First-principles data

r2SCAN+rVV10 run on monoclinic Y3Te4 (C2/m) finished: stiffness coefficient c46 = -6.4 GPa
r²SCAN run on Sr2CuInO3S (P4/nmm) finished: effective mass of electrons in the (001) plane = 0.25 m_e, conduction-band effective mass along c = 0.34 m_e
r2SCAN+rVV10 run on triclinic C16H14F2N2O2 (P-1) finished: mean atomic volume = 9.2 A^3/atom
r²SCAN run on tetragonal Sr2RuAgN (P4/mmm) finished: worst-axis ρ0λ = 53.3 ×10⁻¹⁶ Ω m²
HSE06 run on triclinic C20H14O2 (P-1) finished: computed Eg = 3.58 eV
r2SCAN+U run on monoclinic AgMnAs2O7 (C2) finished: electron effective mass me* at 24° to [101] = 1.4 m_e, b-axis electron effective mass = 2.0 m_e, electron effective mass me* at 3° to [10−1] = 10 m_e
r²SCAN run on rhombohedral Pd12Cu6Sb (R-3) finished: palladium 4d density of states at the Fermi energy per eV per palladium atom = 0.65, copper 3d density of states at the Fermi energy per eV per copper atom = 0.19, antimony 5s density of states at the Fermi energy per eV per antimony atom = 0.13, antimony 5p density of states at the Fermi energy per eV per antimony atom = 0.42
r²SCAN run on tetragonal Sr2Rh4Sn3Bi (P-4m2) finished: density of states at the Fermi level with spin-orbit coupling = 0.54 per eV per atom
HSE06 run on rhombohedral CaPb(CO3)2 (R-3) finished: computed minimum direct energy gap = 5.79 eV, computed band gap including spin-orbit coupling = 5.03 eV, computed direct gap Eg,dir with spin-orbit coupling included = 5.20 eV
r²SCAN run on Y2Mg3Ag2 (C2/m) finished: absorption cross section per unit volume of a small sphere in water from 400 to 700 nm = 25 μm²/μm³, absorption cross section per unit volume of a small sphere in water from 700 to 1350 nm = 5.0 μm²/μm³
r²SCAN run on tetragonal GaGeV8S16 (P-4m2) finished: principal component of the electric field gradient at the gallium site = 0.47 ×10²¹ V/m², Ga quadrupolar asymmetry parameter ηQ = 0.57, abs(CQ) for Ga = 1.95 MHz, highest nuclear quadrupole resonance frequency of gallium = 1.02 MHz, principal component of the electric field gradient at the germanium site = -0.53 ×10²¹ V/m², Ge quadrupolar asymmetry parameter ηQ = 0.81
r²SCAN run on monoclinic Fe2AsSe3 (Pm) finished: net magnetic moment μ = 0.00 μ_B/atom
r²SCAN run on tetragonal Zr4CuZn (I422) finished: DOS at the Fermi level = 1.20 per eV per atom
HSE06 run on tetragonal Fr4O5At (I4) finished: computed Eg = 1.61 eV
HSE06 run on C12H6O2S2 (P21/c) finished: computed Eg = 2.51 eV
HSE06 run on cubic LiAgTe (F-43m) finished: computed Eg = 1.62 eV
r²SCAN run on monoclinic Cs2Ti6O13 (C2/m) finished: shortest Ti–O bond length = 1.75 Å, shortest Cs–O bond length = 2.86 Å
r2SCAN+rVV10 shifted to the HSE06 gap run on monoclinic C15H11FO (Cc) finished: long-wavelength refractive index = 1.90, high-frequency dielectric constant = 3.61, n at 589 nm = 2.02, birefringence in the long-wavelength limit = 0.525, birefringence at 589 nm = 0.677, V-number = 8.7
r2SCAN+rVV10 run on triclinic KGaSe3 (P1) finished: energy above the convex hull = 34 meV atom⁻¹, cohesive energy Ec = 3.28 eV atom⁻¹, ρ_calc = 3.96 g/cm3
HSE06 run on monoclinic Cr5S8 (C2/m) finished: computed Eg = 0.00 eV
r2SCAN+rVV10 shifted to the HSE06 gap run on trigonal AcPtI (P-3m1) finished: long-wavelength refractive index = 3.58, high-frequency dielectric constant = 12.8, n at 589 nm = 3.63, birefringence in the long-wavelength limit = 1.177, birefringence at 589 nm = 1.383, optical absorption edge at 1 μm⁻¹ (direct transitions only) = 1.17 eV
r²SCAN run on triclinic Bi6O5F8 (P1) finished: valence-band separation Ev1 − Ev2 = 0.09 eV
r2SCAN+rVV10 run on rhombohedral Na3Bi3USe8 (R-3m) finished: magnitude of the U spin magnetic moment with spin-orbit coupling = 1.82 Bohr magnetons
r²SCAN run on tetragonal Sc2RhIn (P4/mmm) finished: R at λ = 450 nm = 43 %, R at λ = 550 nm = 47 %, R at λ = 633 nm = 50 %, R at λ = 650 nm = 51 %